Computed values

Task: estimate the DFT (LDA) result for the (112̄0) facet of trigonal zinc silicon nitride (ZnSiN₂) in P3m1, trigonal (9.2 Å thick film).
Answer: E_vac − E_CBM 4.41 eV

Task: estimate the DFT (PBEsol) result for an ultrathin sheet of orthorhombic ZnSn₃O₄ in Pmm2, orthorhombic (2-layer slab) (remark: doubtful).
Answer: E_vac − E_CBM 3.63 eV

Q: What does DFT (PBEsol) give for the (001) surface of TiO2-II in Pbcn (4.9 Å film)?
A: The E_vac − E_CBM is 4.47 eV.
In the lab, TiO2 (rutile, P42/mnm) shows an electron affinity of 4 eV (single crystal, vacuum-reduced n-type, derived using Au work function 4.9 eV, Au Schottky barrier height).

Task: estimate the DFT (r2SCAN) result for an ultrathin sheet of Sn₃GeS₂Se₆ (remark: doubtful).
Answer: E_vac − E_CBM 5.43 eV

Task: estimate the rev-vdW-DF2 result for a sheet of SnPt2S6 in C2/m (2 layers).
Answer: E_vac − E_CBM 5.02 eV

Task: estimate the PBE0@PBE result for the (100) facet of orthorhombic HZO (HfZrO₄) in Pmmn, orthorhombic (3.5 Å thick film).
Answer: E_vac − E_CBM 1.30 eV

Task: estimate the DFT (LDA) result for the (110) surface of ZnTe in F-43m (6.4 Å film).
Answer: E_vac − E_CBM 4.03 eV
In the lab, ZnTe (cubic, F-43m) shows an electron affinity of 3.5 eV.

Q: What does HSE06@PBE give for the (112̄0) facet of rhombohedral CdMgS₂ in R3m, rhombohedral (8.1 Å thick film)?
A: The E_vac − E_CBM is 3.59 eV.

Task: estimate the DFT (LDA) result for the (100) surface of Sr2TiSnO6 in I4/m (8.3 Å film).
Answer: E_vac − E_CBM 4.10 eV

Q: What does hybrid DFT (HSE06) give for the (112̄0) facet of rhombohedral ScAgS₂ in R3m, rhombohedral (7.5 Å thick film)?
A: The E_vac − E_CBM is 3.50 eV.

Q: What does DFT (PBEsol) give for the (100) facet of orthorhombic Si₃C₂Ge in Imm2, orthorhombic (9.6 Å thick film)?
A: The E_vac − E_CBM is 4.75 eV.

Q: What does PBE+D3 give for an ultrathin sheet of rhombohedral BiSbSeTe₂ in R3m, rhombohedral (2-layer slab) (remark: doubtful)?
A: The E_vac − E_CBM is 4.19 eV.

Q: What does DFT (PBEsol) give for the (100) facet of orthorhombic Ga₂InN₃ in Cmc2₁, orthorhombic (9.9 Å thick film)?
A: The E_vac − E_CBM is 4.88 eV.

Q: What does PW91 give for the (11-20) surface of AgInTe2 in R3m (6.6 Å film)?
A: The E_vac − E_CBM is 4.53 eV.

Task: estimate the hybrid DFT (HSE06) result for Te substituting for S (Te_S) in a sheet of gallium(II) sulfide (GaS) (1-in-18 replacement) (remark: doubtful).
Answer: E_vac − E_CBM 3.35 eV

Task: estimate the DFT (PBE) result for the (010) facet of orthorhombic Cd₂Mg₃O₅ in Immm, orthorhombic (6.7 Å thick film).
Answer: E_vac − E_CBM 3.36 eV

Task: estimate the DFT (PBEsol) result for the (100) surface of CrNbO4 in I-4m2 (7.7 Å film).
Answer: E_vac − E_CBM 4.58 eV

Task: estimate the hybrid DFT (HSE06) result for the (112̄0) facet of rhombohedral Zn₂SSe in R3m, rhombohedral (7.8 Å thick film).
Answer: E_vac − E_CBM 3.17 eV

Task: estimate the DFT (PBEsol) result for the (100) facet of tetragonal GaIn₂P₃ in I4̄m2, tetragonal (6.1 Å thick film).
Answer: E_vac − E_CBM 4.82 eV

Task: estimate the DFT (PBEsol) result for the (100) facet of orthorhombic AlGa₂NP₂ in Imm2, orthorhombic (3.6 Å thick film).
Answer: E_vac − E_CBM 4.15 eV

Q: What does DFT (LDA) give for the (112̄0) facet of zinc metagermanate ilmenite (7.6 Å thick film)?
A: The E_vac − E_CBM is 5.84 eV.

Q: What does revPBE+D3(BJ) give for a neutral Pb vacancy in a sheet of PbGeS3 (20-atom cell) (remark: doubtful)?
A: The E_vac − E_CBM is 5.25 eV.

Task: estimate the BLYP result for the (110) surface of InAlN2 in I-42d (8.2 Å film).
Answer: E_vac − E_CBM 3.96 eV

Task: estimate the DFT (PBEsol) result for the (101) facet of tetragonal platinum(II) sulfide (12.1 Å thick film).
Answer: E_vac − E_CBM 4.94 eV

Task: estimate the PBE+D3 result for the (112̄0) facet of trigonal Al₂InN₃ in P3m1, trigonal (6.5 Å thick film).
Answer: E_vac − E_CBM 3.98 eV

Task: estimate the HSE06@PBE result for a thin (112̄0)-oriented layer of Zn₄MgS₅ (around 8 Å in thickness, indices relative to the ordered structure's axes).
Answer: E_vac − E_CBM 3.25 eV

Task: estimate the DFT (LDA) result for a sheet of Hf2ZrS4Se2 in C2/m (1 layer).
Answer: E_vac − E_CBM 5.37 eV

Task: estimate the SCAN result for the (110) facet of CsCl-type cesium bromide in Pm3̄m, cubic (9.0 Å thick film).
Answer: E_vac − E_CBM 0.81 eV

Task: estimate the DFT (LDA) result for the (101) facet of tetragonal Zn₂GeS₄ in I4̄2m, tetragonal (9.3 Å thick film).
Answer: E_vac − E_CBM 3.88 eV

Task: estimate the PBE+D3 result for the (112̄0) facet of hexagonal SrFCl in P6₃/mmc, hexagonal (4.1 Å thick film).
Answer: E_vac − E_CBM 1.38 eV

Q: What does DFT (LDA) give for the (112̄0) facet of rhombohedral ZnHgTe₂ in R3m, rhombohedral (4.4 Å thick film)?
A: The E_vac − E_CBM is 3.51 eV.

Task: estimate the DFT (PBEsol) result for a sheet of Sc6Se3TeS5 (remark: doubtful).
Answer: E_vac − E_CBM 5.11 eV